Computed values

Formula & Symmetry & System & Method & Remark & Result \\
\hline
Ti2Fe3Al & P4/mmm & +3% uniaxial strain along [001], other dimensions held & DFT (r2SCAN) & - & DOS within ~0.2 eV of E$_F$ 0.862 states/eV per atom; strain energy 11.41 meV per atom; axial stress under uniaxial loading (tensile positive) 10.29 GPa \\
intermetallic Ag$_4$Co & Ibam & uniaxially strained by +0.75% along [100] & MS1 & - & DOS within ~0.2 eV of E$_F$ 0.367 states/eV per atom; spin polarization near the Fermi level -22.54 %; highest spin moment of any atom 1.998 Bohr magnetons \\
ordered ScZr$_{0.5}$Ti$_{0.5}$Co$_2$ & P4/mmm & +1.2% isotropic strain within the (100) plane & DFT (r2SCAN) & doubtful & DOS within ~0.2 eV of E$_F$ 0.391 states/eV per atom; spin polarization near the Fermi level 58.80 %; highest spin moment of any atom 1.305 Bohr magnetons; strain energy 3.258 meV per atom; average in-plane stress (σ$_{xx}$ + σ$_{yy}$)/2 (tensile > 0) 2.857 GPa \\
bcc P & - & - & r2SCAN+D4 & - & DOS within ~0.2 eV of E$_F$ 0.439 states/eV per atom; mean Fermi velocity ⟨v$_F$⟩ 16.79 10⁵ m/s; ΔE (vs. R-3m phase) 829.5 meV per atom \\